formula; symmetry; case; method; result
MnGa2Te3S; P1, triclinic; T = 300 K; r2SCAN+rVV10; "phonon frequency below which 50% of the heat is carried for a grain size of 100 nm 40 cm⁻¹; phonon frequency below which 90% of the heat is carried for a grain size of 100 nm 77 cm⁻¹"
La2Cl5; P21/m; at 300 K; r2SCAN+rVV10; "lattice thermal conductivity κ_L of an individual 100 nm crystallite along the a axis 1.2 W/(m·K); lattice thermal conductivity κ_L of an individual 100 nm crystallite along the b axis 2.7 W/(m·K); κ_L along c in a single 100 nm grain 1.5 W/(m·K)"